With r²SCAN, we obtain for xenotime TmPO<sub>4</sub> a density of 6.37 g/cm³ and an energy above competing phases of -191 meV/atom.

Calculations on CrUO<sub>4</sub> in Pbcn, No. 60 with r2SCAN+U yield a density of 8.00 g/cm³ and an energy above competing phases of -31 meV/atom.

Calculations on Zr<sub>9</sub>O<sub>2</sub>N<sub>4</sub> in C2/m, No. 12 with r²SCAN yield a density of 6.94 g/cm³, an energy above competing phases of 114 meV/atom, a cohesive energy of 6.82 eV/atom and a states at Fermi level of 0.58 per eV per atom.

With r2SCAN+rVV10, we obtain for cubic N<sub>2</sub>O<sub>4</sub> in Im-3, No. 204 a density of 2.09 g/cm³, an energy above competing phases of -65 meV/atom and a cohesive energy of 3.73 eV/atom. In experiments on it, the density is 1.979 g/cm³ (solid, 78 K).

Calculations on rock-salt LaP in Fm-3m, No. 225 with r²SCAN yield a density of 5.04 g/cm³, an energy above competing phases of -236 meV/atom and a cohesive energy of 5.49 eV/atom. As measured, it has a density of 5.22 g/cm³ and a cohesive energy of 1050 kJ/mol, or 5.441 eV per atom (heats of formation).

Calculations on 3R-CuRhO<sub>2</sub> with r²SCAN yield a density of 7.04 g/cm³, an energy above competing phases of -36 meV/atom and a cohesive energy of 4.56 eV/atom.

Calculations on W2CuAl5 in P4/mmm with r2SCAN+rVV10 yield a density of 8.17 g/cm³, an energy above competing phases of 27 meV/atom, a cohesive energy of 5.11 eV/atom and a states at Fermi level of 0.09 per eV per atom.

With r2SCAN+rVV10, we obtain for Hg2CdSe2S in Cm a density of 7.05 g/cm³, an energy above competing phases of 45 meV/atom and a cohesive energy of 2.27 eV/atom.

With r²SCAN, we obtain for BaMnCuAs2 in I-4m2 a density of 6.09 g/cm³, an energy above competing phases of 4 meV/atom, a cohesive energy of 3.78 eV/atom and a states at Fermi level of 0.25 per eV per atom.

Calculations on IrSiTe in Pbca, No. 61 with r²SCAN yield a density of 10.04 g/cm³, an energy above competing phases of -37 meV/atom and a cohesive energy of 5.24 eV/atom.

With r2SCAN+rVV10, we obtain for Y4Zr3O12 in P-1 a density of 5.46 g/cm³, an energy above competing phases of -11 meV/atom and a cohesive energy of 7.56 eV/atom.

Calculations on Rb2SrBr4 in Pbam with r²SCAN yield a density of 3.45 g/cm³, an energy above competing phases of -2 meV/atom and a cohesive energy of 3.42 eV/atom.